Y2Pd3ZnSi4 (space group P-4m2) (-1% biaxial strain in the (001) plane) was studied in DFT (PBEsol), where its volume equals 16.7 Å³ per atom.